First-principles data

Compound & Symmetry & System & Theory & E_form [eV atom⁻¹] & lab value \\
\hline
cotunnite HfO2 & Pnma & - & r²SCAN & -3.7 & HfO2 (phase not stated): formation enthalpy = -1140 kJ/mol (298 K) \\
MgHf & P-3m1 & no spin & r²SCAN & 0.0 & - \\
LiTcO4 & P-1 & - & r²SCAN & -1.8 & - \\
Ta19Ir18Cu3 & P4/mmm & - & r²SCAN & -0.6 & - \\
GdIn2O4 & P-3m1 & - & r²SCAN & -2.4 & - \\
LiHo3S4 & Pm-3m & - & r²SCAN & -2.2 & - \\
BiNi2AlO6 & R3 & - & r²SCAN+U+rVV10 & -1.7 & - \\
CoPt2Te4 & P3m1 & - & r²SCAN+rVV10 & -0.3 & - \\
MoPdAg2 & P-1 & - & r²SCAN & 0.0 & - \\
Ba3Ti2VN6 & P4/nmm & - & r²SCAN & -1.4 & - \\
Ca3Fe2(SeO3)6 & R-3c & - & r²SCAN+U & -1.7 & - \\
La2WO6 & Pmn2_1 & - & HSE & -3.1 & La2WO6 (phase not stated): formation enthalpy = -2807 kJ/mol, or -3.233 eV/atom \\